the third transition state in the aqueous oxidation of the Si-H bond of Si(SiH3)(OH)2-H (a cluster model of silicon) by peracetic acid (3 further explicit waters, etchant at 1 mol/L, multistep oxidation; at this point: H-O forms, Si-H breaks, O-O breaks and 3 H transfers) was studied in B3LYP-D4/C-PCM, where its Si-H distance (bond to the leaving group) equals 1.585 Å and its magnitude of the imaginary frequency equals 583 cm-1. Within HSE06-D3//r2SCAN+rVV10, hexafluoroacetylacetone (enol) adsorbed on Si0.5Ge0.5(100), with OH on each dimer's Si and H on its Ge, on alternate sides of the row (molecular adsorption, coverage 0.82 nm⁻²) (remark: not checked against measurements; one random arrangement of the alloy; at best metastable, as a reacted form is lower in r2SCAN+rVV10) is found to have an adsorption energy (negative if bound) of -0.60 eV. The removal of one surface atom as AlF3(g) on structurally rearranged OH-functionalized amorphous Al2O3 that has adsorbed 5.4 HF molecules per square nanometer (1.11 nm² slab cell) was studied in r2SCAN+rVV10 (remark: not checked against measurements; a rebuilt layer, which a real surface needn't reach; an upper bound; one patch of a glass that a learned potential made), where its removal energy (at the easiest site found, with any ligands taken from the surface) equals 3.75 eV. Within r²SCAN, Co interstitial at the Lomer dislocation in elemental silicon (Si) (Fd-3m) (Burgers vector 1/2⟨110⟩, line along ⟨110⟩, glide plane (001), core structure: 5/7 ring, one defect per 15.4 Å of line) (remark: the crystal between the cell's cores is strongly sheared) is found to have a distance from Co to its nearest atom (in the bulk, charge +1) of 2.41 Å, a Löwdin charge of Co (in the bulk, charge +1) of 0.77 e and a Hirshfeld moment of Co (in the bulk, charge +1) of 1.61 μB. Within HSE, interstitial H in bromellite (beryllium monoxide) (global-minimum configuration found for each charge state) (remark: not checked against measurements) is found to have a lowest principal value of the elastic dipole (positive if it expands the crystal) (charge +1, Fermi level at the valence band top) of 3.3 eV, a middle principal value of the elastic dipole (positive if it expands the crystal) (charge +1, Fermi level at the valence band top) of 3.3 eV and a highest principal value of the elastic dipole (positive if it expands the crystal) (charge +1, Fermi level at the valence band top) of 12.9 eV. Within transition-state theory with Eckart tunneling on PW6B95-D3(BJ)//ωB97X-D3(BJ), the homogeneous gas reaction WOF4 + CH3 → WOF3 + CH3F (abstraction route) (remark: not checked against measurements; strong spin-orbit coupling is left out) is found to have a log10 of the rate constant in cm³ molecule⁻¹ s⁻¹ (100 °C, high-pressure limit) of -22.5, a log10 of the rate constant in cm³ molecule⁻¹ s⁻¹ (200 °C, high-pressure limit) of -20.3, a log10 of the rate constant in cm³ molecule⁻¹ s⁻¹ (300 °C, high-pressure limit) of -18.9 and a log10 of the rate constant in cm³ molecule⁻¹ s⁻¹ (400 °C, high-pressure limit) of -17.9. Within rev-vdW-DF2, the reaction Ru(cymene)(chd)(g) + 2 CH3CH2OH(g) → Ru(s) + C6H6(g) + 2 CH3CHO(g) + 5 C2H4(g) (chd: 1,3-cyclohexadiene, cymene: p-cymene) (remark: this method missed its lab check, putting depositions too far uphill) is found to have an electronic reaction energy of 4.02 eV, a reaction free energy with each gas at 1 bar (200 °C) of -0.58 eV, a reaction free energy with each gas at 1 bar (300 °C) of -1.43 eV and a reaction free energy with each gas at 1 bar (400 °C) of -2.26 eV. Within r2SCAN+rVV10//rev-vdW-DF2, the CH2CC* + O* → CHCC* + OH* step on the (110) surface of W (remark: not checked against measurements) is found to have a reaction energy (each species adsorbed separately) of 0.93 eV. Within harmonic transition-state theory on RPBE//rev-vdW-DF2, the MoOF4* + Zn* → MoOF3* + ZnF* step on the (110) surface of Mo (remark: only an estimate, as no saddle converged; further bonds break past the saddle) is found to have a log10 of the forward rate constant in s⁻¹ (200 °C, per site at unit coverages) of 8.5, a log10 of the forward rate constant in s⁻¹ (300 °C, per site at unit coverages) of 9.5, a log10 of the forward rate constant in s⁻¹ (400 °C, per site at unit coverages) of 10.2 and a log10 of the backward rate constant in s⁻¹ (300 °C, per site at unit coverages) of 3.8. Within B3LYP-D4/C-PCM, transition state 3 for aqueous-phase rupture of the Si–N bond by OH⁻ in a Si(NHSiH3)2F-NHSiH3 cluster representing silicon nitride (3 further explicit waters, etchant at 1 mol/L, associative path; at this point: Si-N breaks and H transfer) is found to have a Si-N distance (bond to the leaving group) of 2.181 Å and a magnitude of the imaginary frequency of 741 cm-1. Within r²SCAN, Ga-doped layered hexagonal Al0.67Sc0.33N (8.33% of cation sites, layers held flat) (in-plane lattice fixed to that of wurtzite (0001) at 0% biaxial strain, one Al28Sc16Ga4N48 special quasirandom structure) (remark: not checked against measurements) is found to have a lattice constant a of 3.268 Å and a lattice constant c of 4.545 Å. Within DD-PBE0, amorphous indium gallium oxide (In:Ga = 3:1 in atomic ratio) with interstitial oxygen (at a site where it rests at charge 0 as a peroxide ion, with O bonded to In at 2.11 Å, In at 2.13 Å, and O bonded to In at 2.12 Å, Ga at 2.14 Å, Fermi level at the conduction band minimum, against ½O2) (remark: a learned potential made the glass; not checked against measurements, and a related check on crystals missed; one site in one model; includes a lasting rearrangement of the glass) is found to have a formation energy (charge 0) of 1.12 eV. Within CCSD(T)//PBE0-D3(BJ), the gas-phase reaction Sb(vinyl)Cl2 → SbCl2 + vinyl (remark: not checked against measurements) is found to have a bond dissociation enthalpy at 298 K of 276.9 kJ/mol. Within LDA + Kubo-Greenwood on PBEsol geometries, a-Rh80B20 (rapidly cooled from the melt, vibrations excluded) (remark: the same calculation in r2SCAN missed its lab check on glasses; a learned potential made the glass) is found to have a residual resistivity of 76.2 μΩ cm. Within r2SCAN ΔSCF on r2SCAN+rVV10 geometries, a C atom (bonded to 3 H and Al; one of 2 alike) of intact adsorbed AlMe2Cl on Ir(111) with one fcc-bound O atom per four top-layer Ir atoms (2×2 periodicity) (adsorption density 0.98 nm⁻²) (remark: its lab check passed, but had no case like this; at best metastable, as a reacted form is lower) is found to have a core-level C 1s binding energy (from the Fermi level, calibrated to one measured line) of 282.44 eV. Bis(ethylcyclopentadienyl)ruthenium adsorbed on a full inhibitor layer of butanethiol (bound by BuSH + OH* → C4H9S* + H2O; 3.3 per nm²), less one molecule per cell, on amorphous HfO2 with 6.7 OH per nm² (1.19 nm² cell) was studied in transition-state theory on HSE06-D3(BJ)//r2SCAN+rVV10 (remark: not checked against measurements; one patch of a glass that a learned potential made; with estimated vibrations), where its Arrhenius activation energy of molecular desorption (250 °C) equals 1.03 eV, its log10 of the rate constant of molecular desorption in s⁻¹ (150 °C) equals 5.9, its log10 of the rate constant of molecular desorption in s⁻¹ (250 °C) equals 8.3 and its log10 of the rate constant of molecular desorption in s⁻¹ (350 °C) equals 9.9. Rh on a lattice site in carbon (C) (Fd-3m) (global-minimum configuration found for each charge state) was studied in HSE, where its isotropic principal value of the elastic dipole (positive if it expands the crystal) (charge +1, Fermi level at the valence band top) equals 33.5 eV. CH3N(CH3)CCH2 on the mixed aluminum/nickel-terminated NiAl (110) surface was studied in r2SCAN+rVV10//rev-vdW-DF2 (remark: the same calculation in rev-vdW-DF2 missed its lab check), where its formation energy (against CH4(g), NH3(g) and H2(g)) equals 4.21 eV. Within r2SCAN+rVV10 on r2SCAN geometries, cleavage on the (0001) plane of WC (P-6m2) (WC-type structure, cut between atomic planes 1.42 Å apart, with C outermost on one side and W on the other) (remark: not checked against measurements) is found to have a relaxed work of separation (both faces together, in the 1×1 cell) of 10.76 J/m², a rigid work of separation (both faces together, unrelaxed) of 13.17 J/m² and a peak traction (in rigid separation, estimated at r2SCAN's peak opening) of 100.5 GPa. Within transition-state theory on HSE06-D3(BJ)//r2SCAN+rVV10, the reaction C4H9S* + H2O → BuSH + OH* at a full inhibitor layer of butanethiol (bound by BuSH + OH* → C4H9S* + H2O; 3.0 per nm²) on monoclinic ZrO2(-111), hydroxylated (4.5 bridging OH per nm²) (surface cell area 1.33 nm², p = 10 Pa) (remark: r2SCAN+rVV10 missed its lab check on layers' densities and losses; the loss may only thin the layer) is found to have a log10 of the net rate per site in s⁻¹, ignoring competing reactions (150 °C) of -3.6, a log10 of the net rate per site in s⁻¹, ignoring competing reactions (250 °C) of -1.7, a log10 of the net rate per site in s⁻¹, ignoring competing reactions (350 °C) of -0.5 and a log10 of the net rate per site in s⁻¹, ignoring competing reactions (450 °C) of 0.4. An O vacancy holding one H (charge +1) in non-crystalline In–Ga–Zn oxide with [In]:[Ga]:[Zn] = 5:1:3 was studied in r²SCAN (remark: not checked against measurements; a learned potential made the glass; without the cell's charged background, about 0.2 eV higher per unit of positive charge; with the core hole its sign may differ; some sites aren't minima in HSE06; some sites include a lasting rearrangement of the glass), where its initial-state O 1s binding-energy shift (averaged over the O within 4 Å of the defect, relative to the same atoms without it, mean over 12 sites) equals 0.07 eV, its initial-state O 1s binding-energy shift (averaged over the O within 4 Å of the defect, relative to the same atoms without it, lowest of 12 sites) equals -0.11 eV and its initial-state O 1s binding-energy shift (averaged over the O within 4 Å of the defect, relative to the same atoms without it, highest of 12 sites) equals 0.18 eV. An O atom (neighbours Zn at 1.86 Å (which has 3 O), Ga at 1.89 Å (4 O), Zn at 1.95 Å (3 O), Zn at 2.17 Å (3 O); 2.7 Å from the defect) at an O vacancy (charge 0; the missing O was bonded to 1 Ga and 2 Zn; nearest metals Zn at 1.6 Å, Ga at 1.6 Å, Zn at 2.2 Å, Zn at 2.6 Å and Ga at 3.3 Å) in non-crystalline In–Ga–Zn oxide with [In]:[Ga]:[Zn] = 1:3:6 was studied in r2SCAN with a full core hole (remark: such values missed their lab check; a learned potential made the glass), where its shift of the onset of the O K-edge absorption (relative to the same atom without the defect) equals -0.34 eV and its shift of the centroid of the O K-edge absorption (relative to the same atom without the defect) equals 0.05 eV. Within r2SCAN+rVV10, a shorted capacitor of wurtzite Al0.67Sc0.33N (0001) between Ta(110) electrodes (8 cation planes thick, ordered alloy with zigzag chains of the rarer cation, bcc Ta strained to fit the film, single domain, planes counted from the interface that the polarization points away from) (remark: not checked against measurements; the electrode is strained by up to 5.2%; an interface reacted) is found to have a mean cation Bader charge in cation plane 7 of 2.22 e and a mean cation Bader charge in cation plane 8 of 1.82 e. Within r2SCAN+rVV10 with HSE06 band edges, S on Se's site in monoclinic As2Se3 (P21/c) (on the 4e site with 2 As neighbours at a mean 2.41 Å) is found to have an only stable charge of 0.00 e. the gas-phase dissociation Ti(NH2)3(NMe2) → Ti(NH2)3 + NMe2 was studied in ωB97M-V//ωB97X-D3(BJ) (remark: not checked against measurements), where its bond dissociation energy at 0 K equals 3.04 eV. Within CCSD(T)//ωB97X-D3(BJ), the gas-phase electron-impact dissociative ionization e + AlCl2(NH2) → AlCl2⁺ + NH2 + 2e (remark: not checked against measurements) is found to have a thermochemical threshold energy at 0 K of 12.43 eV. Substitutional Ti on the Mg site in MgZn7Se8 (F-43m) (ordered phase of the alloy) was studied in HSE (remark: this method missed its lab check on levels), where its emission width at 300 K (hole capture at charge 0) equals 0.29 eV. B on Y's site in cubic Y2O3 (Ia-3) (on the 8a site with 6 O neighbours at a mean 2.28 Å) was studied in HSE, where its emission width at 300 K (electron capture at charge +1) equals 0.69 eV. Within r2SCAN ΔSCF on r2SCAN+rVV10 geometries, a surface Al atom (bonded to 6 Ru and 4 Al, and to Cl of the adsorbate; level with the adsorbate-free surface's top heavy atom; one of 2 alike) beside reacted SnCl4 (split into Cl2Sn (on Ru) and 2 × Cl (on Al and Ru)) on bare (110) face of RuAl (adsorption density 1.00 nm⁻²) (remark: its lab check passed, but had no case like this; other products may be lower) is found to have a core-level Al 2p3/2 binding-energy shift (relative to the substrate's own line) of 0.70 eV, an initial-state part of the Al 2p3/2 shift (relative to the substrate's own line) of 0.80 eV and a final-state (screening) part of the Al 2p3/2 shift (relative to the substrate's own line) of -0.10 eV. Within LAK on r2SCAN geometries, an O atom (bonded to 4 Zn; 3.14 Å from the defect) at interstitial H (charge -1; as a hydroxyl; nearest metals Zn at 2.5 Å, Zn at 2.6 Å, In at 2.7 Å, In at 2.8 Å and Zn at 2.9 Å) in non-crystalline In–Ga–Zn oxide with [In]:[Ga]:[Zn] = 1:1:4 (remark: such values missed their lab check; a learned potential made the glass; it may ionize in a larger cell; metals trap two of the electrons, and in HSE06 such forms are almost never as stable as charge +1; the sign means little, as η is near 1) is found to have a quadrupole coupling C_Q of ¹⁷O of 1.78 MHz. Ru(acac)3 adsorbed on Ru/Si-terminated CsCl-type RuSi(110) (acac: acetylacetonate) was studied in RPBE//rev-vdW-DF2 (remark: the same calculation in rev-vdW-DF2 missed its lab check), where its adsorption energy (negative if bound) equals 2.08 eV and its formation energy (against Ru(s), CH4(g), H2O(g) and H2(g)) equals 22.05 eV. Within B2GP-PLYP-D3(BJ)//ωB97X-D3(BJ), the gas-phase dissociative electron attachment e⁻ + In(NCO)2 → In(NCO) + NCO⁻ (remark: not checked against measurements) is found to have a thermochemical threshold energy at 0 K of -1.84 eV.